{"compound": "titanium oxide (TiO)", "space_group": "#187", "method": "r2SCAN+U", "crystal density [g cm⁻³]": 5.48, "ΔE vs. competing phases [meV per atom]": 96, "N(E_F) [per eV per atom]": 0.02, "measured": "TiO (phase not stated): density 4.95 g/cm³ (cubic)"}
{"compound": "zinc-blende AlP", "space_group": "#216", "method": "DFT (r2SCAN)", "crystal density [g cm⁻³]": 2.35, "ΔE vs. competing phases [meV per atom]": -598, "measured": "density 2.4 g/cm³ (cubic, 300 K)"}
{"compound": "aluminum hydride (Al₂H)", "space_group": "#136", "method": "r2SCAN, for the best-conducting or the mean polarisation", "lowest plasmon energy for the most conductive or the average polarisation [eV]": 16.72}
{"compound": "strontium silver oxide (Sr₂AgO₃)", "space_group": "#63", "method": "hybrid DFT (HSE06)", "theoretical smallest direct gap [eV]": 1.97, "theoretical E_g (with SOC) [eV]": 1.93}
{"compound": "NaLiZrWN4", "space_group": "Pc", "method": "DFT (r2SCAN)", "crystal density [g cm⁻³]": 5.22, "atomization energy per atom [eV/atom]": 5.46}
{"compound": "NH₄LiZnBr₄", "space_group": "#33", "method": "DFT (r2SCAN)", "crystal density [g cm⁻³]": 2.87, "ΔE vs. competing phases [meV per atom]": 0, "atomization energy per atom [eV/atom]": 2.96}
{"compound": "GdFeNi4", "space_group": "Pmma", "system": "(201) surface", "method": "DFT (r2SCAN)", "surface energy γ [J m⁻²]": 2.05}
{"compound": "radium copper tin telluride (RaCu₂SnTe₄)", "space_group": "#152", "system": "temperature: 600, bands: hse06, carriers: electrons, doping: 19", "method": "AMSET without the carriers' screening of phonons (r2SCAN's bands fitted to HSE06's, with spin-orbit coupling)", "AMSET-predicted Seebeck coefficient α at 600 K for 10¹⁹ cm⁻³ electron doping [uV/K]": -401, "n-type PF_max at 600 K calculated with AMSET [μW/(cm K²)]": 10.7, "AMSET-calculated best-axis power factor (PF) at 600 K, maximized over electron concentration [μW/(cm K²)]": 12.4, "n-type power factor anisotropy at 600 K (AMSET, best-axis peak over worst-axis value at the same doping)": 1.7, "maximum figure of merit zT under electron doping at 600 K using an assumed lattice thermal conductivity": 0.52}
{"compound": "Ca₂OBr₂", "space_group": "#11", "method": "r2SCAN, averaged at 300 K, over all directions", "⟨m_h*⟩ [m0]": 3.04}
{"compound": "KMg₂ScSe₂S₂", "space_group": "#164", "method": "DFT (r2SCAN)", "formation energy [eV/atom]": -1.73}
{"compound": "sodium calcium indium nitride (NaCaIn₄N₄)", "space_group": "#10", "method": "r2SCAN+rVV10", "plasma frequency along the a axis [eV]": 0.73, "b-axis plasma energy ħω_p [eV]": 1.18, "plasma energy along the c direction [eV]": 0.64, "max. eigenvalue of the ω_p tensor [eV]": 1.18}
{"compound": "Rh₃Ir₅Sb₈Se₆S₂", "space_group": "#146", "method": "DFT (r2SCAN)", "modulus of rigidity [GPa]": 85, "E-modulus [GPa]": 211}
{"compound": "scandium molybdenum nitride (Sc₃MoN₄)", "space_group": "#13", "system": "gap: HSE06, wavelength: 589, thickness: 500", "method": "r2SCAN with independent particles and HSE06's gap, at long wavelengths", "static refractive index in the independent-particle approximation": 3.92, "long-wavelength birefringence in the independent-particle approximation": 0.528}
{"compound": "GaSnNbO6", "space_group": "P-421m", "method": "hybrid DFT (HSE06)", "total magnetic moment per atom [μB/atom]": 0.00}
{"compound": "6R-TaS2", "space_group": "R3m", "method": "r2SCAN+rVV10", "formation energy [eV/atom]": -1.20, "measured": "TaS2 (phase not stated): formation enthalpy -84.6 kcal/mol (298 K)"}
{"compound": "intermetallic Ti₄RuOs₃", "space_group": "#166", "method": "DFT (r2SCAN)", "bulk modulus K [GPa]": 254}
{"compound": "Cd₂ZnGaSi₂As₅Se", "space_group": "#1", "method": "HSEsol", "formation energy [eV/atom]": -0.32}
{"compound": "cesium zinc telluride (Cs₂ZnTe₂)", "space_group": "#72", "system": "temperature: 300, mass of: Cs, mass: 300.0", "method": "Boltzmann equation in r2SCAN, with Cs's mass set to 300", "average lattice thermal conductivity at 300 K (BTE, r2SCAN) with the atomic mass of one element changed [W/(m·K)]": 0.67, "lattice thermal conductivity along the most conductive direction at 300 K (BTE, r2SCAN, atomic mass of one element changed) [W/(m·K)]": 1.17, "minimum over directions of the lattice thermal conductivity κ_l at 300 K from r2SCAN Boltzmann transport with mass substitution on one element [W/(m·K)]": 0.33, "r2SCAN-BTE phonon thermal conductivity anisotropy factor (highest/lowest direction) at 300 K after changing the atomic mass of one element": 3.54, "r2SCAN BTE isotope-pure κ_ph at T = 300 K, averaged over directions, with one element assigned a different mass [W/(m·K)]": 0.68, "mean relative phonon linewidth at 300 K (BTE, r2SCAN, one element's mass changed) [%]": 4.30}
{"compound": "nickel oxide (Ni₉O₁₄)", "space_group": "#12", "method": "r2SCAN+U", "bulk modulus K [GPa]": 90}
{"compound": "Zn2GeAs2I2", "space_group": "P-4m2", "method": "r2SCAN+rVV10", "theoretical E_g [eV]": 0.77}
{"compound": "alpha-Co₂Si", "method": "DFT (r2SCAN)", "μ_0M [T]": 0.57, "absolute value of the spin polarization at E_F [%]": 29, "energy of the lowest non-ferromagnetic order relative to the ferromagnetic state [meV per magnetic atom]": 16}
{"compound": "Cu3GaS4", "space_group": "P2221", "method": "DFT (r2SCAN)", "modulus of rigidity [GPa]": 30, "E-modulus [GPa]": 80}
{"compound": "CaAlB3O7", "space_group": "Cmme", "method": "DFT (r2SCAN)", "optical dielectric constant calculated with r2SCAN": 3.00}
{"compound": "ZnIn₃As₃Te", "space_group": "#160", "system": "(112̄0) surface", "method": "r2SCAN+rVV10", "surface energy γ [J m⁻²]": 0.61}